| Crystal | Symmetry | Theory | Remark | Structural energy difference relative to the Pmn21 form [meV per atom] |
|---|---|---|---|---|
| Pb2SSe | #166 | DFT-r2SCAN | - | -6.51 |
| Cd2SeTe | #156 | LDA (VWN) | doubtful: it includes the strain energy of another functional's geometry | 10.72 |